DFT results

amorphous In-Zn-O with In:Zn = 5:1, In atom (with a share of the trapped electrons; neighbours O at 2.12, 2.16 and 2.23 Å; nearest metal In at 2.84 Å; 2.12 Å from the defect) at an O vacancy (charge 0; the missing O was bonded to 4 In; nearest metals In at 2.1 Å, In at 2.2 Å, In at 2.6 Å, In at 2.7 Å and Zn at 3.3 Å)
functional: LAK ΔSCF on r²SCAN geometries
remark: not checked against measurements; a learned potential made the glass; the structure isn't a minimum in HSE06
ΔBE(In 3d) relative to the In mean in the defect-free film: 0.00 eV

layered hexagonal (held flat) GaN with Zn on 16.7% of the cation sites and Ta on 8.33% of the cation sites, stress-free, one quasi-random Ga36Zn8Ta4N48 cell
functional: r²SCAN+rVV10
effective number of nearest neighbors of Ga: 3.7
average bond length of Ga: 1.957 Å
effective number of nearest neighbors of Zn: 3.7
average bond length of Zn: 2.020 Å
effective number of nearest neighbors of Ta: 4.0
average bond length of Ta: 1.982 Å

the reaction AlH2Cl* → AlH2* + Cl* on Al/Sc-terminated Al3Sc(111)
functional: rev-vdW-DF2
remark: this method missed its lab check; the saddle has no imaginary mode on a rigid slab
transition-state energy relative to the adsorbed reactant: 0.04 eV
apparent activation energy relative to the gas-phase reactant: -1.67 eV

H atom elimination from Ti(O)H<sub>2</sub> upon gas-phase electron capture to leave the Ti(O)H⁻ anion
functional: PBE0-D3(BJ)//ωB97X-D3(BJ)
remark: not checked against measurements
thermochemical threshold at 0 K: 1.32 eV

orthorhombic (Pca2_1) Hf<sub>0.5</sub>Zr<sub>0.5</sub>O<sub>2</sub>(001) ferroelectric capacitor with Ti-terminated TiN(111) electrodes at zero bias, 8 cation planes thick, ordered alloy, rock-salt TiN strained to fit the film, abrupt single-domain model, polarization counted from cubic fluorite, polarized from bottom to top, with one O vacancy between cation planes 5 and 6 from the bottom, on a site that is fourfold in the bulk, one per 79 Å², neutral cell, planes counted from the interface that the polarization points away from
functional: r²SCAN+rVV10
remark: not checked against measurements; the film became distorted at an interface
ΔE<sub>band</sub> relative to E<sub>F</sub> at cation plane no. 7 (defective − defect-free): -0.01 eV
ΔE<sub>band</sub> relative to E<sub>F</sub> at cation plane no. 8 (defective − defect-free): -0.01 eV

reaction Ru(dmbd)(CO)3* + O* → Ru(CO)3* + CH3C(CH2)C(CH2)(CH3)O* on Ru(0001) precovered with 7.5 O per nm², 1.59 nm² cell, dmbd: 2,3-dimethylbutadiene
functional: harmonic transition-state theory on RPBE//rev-vdW-DF2
remark: an adsorbed state may be short-lived; the barrier may be too high, as the path starts above the reactants' lowest state; only an estimate, as no saddle converged; may be too fast, as any rise to the separated fragments isn't counted
log10 of the forward reaction rate per site in s⁻¹ at unit coverages and 200 °C: -14.2
log10 of the forward reaction rate per site in s⁻¹ at unit coverages and 300 °C: -9.4
log10 of the forward reaction rate per site in s⁻¹ at unit coverages and 400 °C: -6.0

am-InGaZnO<sub>4</sub>, Zn atom (bonded to 4 O and 1 H; to 4 O without the defect; 1.82 Å from the defect) at interstitial H (charge -1; as H on metal; nearest metals Ga at 1.6 Å, Zn at 1.8 Å, Zn at 2.9 Å, Ga at 3.1 Å and Zn at 3.5 Å)
functional: r²SCAN
remark: such values missed their lab check; a learned potential made the glass; usually not the lowest form at this charge; includes a lasting rearrangement of the glass; the sign means little, as η is near 1
⁶⁷Zn quadrupole coupling constant (C_Q): -12.4 MHz
electric field gradient asymmetry parameter: 0.97

surface obtained by adding 1.5 Cl atoms per nm² to bare Cu(111), recoil ejection of Cl from the surface, topmost Cl, bonded to 3 Cu atoms of the slab, initial velocity along the outward normal, 0.66 nm² supercell, T = 0 K
functional: RPBE on r²SCAN geometries
remark: the same calculation in r2SCAN missed its lab check on differences between elements' cohesive energies
unrelaxed removal energy of neutral Cl (all atoms fixed): 2.90 eV

(101)-oriented α-cristobalite SiO<sub>2</sub> capped with 4.9 OCH<sub>3</sub> per nm² of surface, reaction OMe* + BuSH → SBu* + MeOH (BuSH = butanethiol), 10 Pa gas pressure, 1.63 nm² cell
functional: transition-state theory on rev-vdW-DF2//r²SCAN+rVV10
remark: this method missed its lab check on sticking probabilities
log10 of the site-normalized net reaction rate in s⁻¹ at 150 °C, with competing channels neglected: -20.6
log10 of the site-normalized net reaction rate in s⁻¹ at 250 °C, with competing channels neglected: -17.0
log10 of the site-normalized net reaction rate in s⁻¹ at 350 °C, with competing channels neglected: -14.5
log10 of the site-normalized net reaction rate in s⁻¹ at 450 °C, with competing channels neglected: -12.7

bixbyite In<sub>2</sub>O<sub>3</sub> (space group Ia-3, no. 206), rhodium dopant on an indium site, lowest-energy configuration for each charge state
functional: HSE
remark: the supercell may bias an open shell's anisotropy; not checked against measurements
hydrostatic strain-induced shift in formation energy for charge state q = +2 at ΔV/V = -1.5%, with E<sub>F</sub> at the valence band maximum: -64 meV
hydrostatic strain-induced shift in formation energy for charge state q = +2 at ΔV/V = +1.5%, with E<sub>F</sub> at the valence band maximum: 56 meV
formation energy shift for q = +2 at E<sub>F</sub> = E<sub>V</sub> under -2% in-plane biaxial strain on (001), energetically preferred orientation: -54 meV
formation energy shift for q = +2 at E<sub>F</sub> = E<sub>V</sub> under +2% in-plane biaxial strain on (001), energetically preferred orientation: 72 meV
change in defect formation energy at -1% strain under uniaxial stress along [110] for charge state +2, most favorable orientation, Fermi level at the VBM: -36 meV
change in defect formation energy at +1% strain under uniaxial stress along [110] for charge state +2, most favorable orientation, Fermi level at the VBM: -2 meV

hydroxylated m-HfO<sub>2</sub>(-111) with 2.3 terminal and 2.3 bridging OH groups per nm², band of the antisymmetric Hf-O stretch of O bonded to two Hf (mixed with the antisymmetric Hf-O stretch of O bonded to three Hf; one mode per cell) at the reacting site after the step (O)2HfCl2* + H2O → (O)2HfCl(OH)* + HCl (earlier: HfCl4 binds at O-H and loses Cl as HCl, then the grafted group loses Cl as HCl to another O-H), 1.3 nm² supercell
functional: GGA-PBEsol
remark: such values missed their lab check in r2SCAN+rVV10; the product may have lower forms
vibrational frequency in the harmonic approximation: 709 cm-1

clean α-Al<sub>2</sub>O<sub>3</sub>(0001) slab, surface O atom (bonded to 5 Al; 2.2 Å below the adsorbate-free surface's top heavy atom; one of 2 alike) beside reacted HCOOH (split into CHO2 (on Al) and H (on O)), adsorbed at an areal density of 0.73/nm²
functional: PBEsol ΔSCF on r²SCAN+rVV10 geometries
remark: other products may be lower
O 1s XPS binding energy referred to the vacuum level of the surface before adsorption and calibrated to a single measured peak: 535.80 eV
ΔBE(O 1s) vs. the substrate peak: 0.34 eV

the transition state of the gas-phase reaction Al(CH3)3 + Si(OCH3)(OSiH3)3 → Al(CH3O)(CH3)2 + Si(CH3)(OSiH3)3, singlet path; second reactant: a molecular model of a methoxy group; surface modeled: silica
functional: ωB97X-D3(BJ)
forming Si–C bond length: 2.04 Å
Mayer bond order between the bond-forming Si and C atoms: 0.82

F adatom on freestanding monolayer buckled arsenene
functional: HSE
remark: such values missed their lab check
transition level ε(−/0) measured from the VBM: 1.35 eV
transition level ε(−/0) measured down from the CBM: 0.92 eV
vacuum-referenced (0/-1) charge transition level: -4.51 eV

Ca and Si co-doped wurtzite Al<sub>0.67</sub>Sc<sub>0.33</sub>N (8.33% and 8.33% of cation sites, respectively), fully relaxed Al<sub>24</sub>Sc<sub>16</sub>Si<sub>4</sub>Ca<sub>4</sub>N<sub>48</sub> supercell, one special quasi-random structure
functional: r²SCAN+rVV10
effective number of nearest neighbors of Al: 3.9
average bond length of Al: 1.908 Å
effective number of nearest neighbors of Sc: 3.9
average bond length of Sc: 2.079 Å
effective number of nearest neighbors of Si: 3.8
average bond length of Si: 1.788 Å

amorphous In-Zn-O with In:Zn = 1:2, In atom (neighbours O at 2.14, 2.16, 2.17, 2.18, 2.24 and 2.31 Å; nearest metal Zn at 3.04 Å; 4.23 Å from the defect) at interstitial H (charge 0; as H on metal; nearest metals Zn at 1.7 Å, In at 2.1 Å, In at 2.5 Å, Zn at 2.9 Å and Zn at 3.0 Å)
functional: HSE06 on r²SCAN geometries
remark: a learned potential made the glass; the structure isn't a minimum in HSE06; this method's Ga and In couplings were 30 to 70% too small in two measured radicals; the isotropic part lacks core polarization; this form is never the stable one in HSE06
a<sub>iso</sub>(¹¹⁵In): -52.9 MHz
A<sub>min</sub>(¹¹⁵In) (hyperfine principal value of smallest magnitude): -50.2 MHz
¹¹⁵In hyperfine coupling tensor principal component (intermediate in magnitude): -54.2 MHz
¹¹⁵In HFCC (largest-magnitude principal component): -54.4 MHz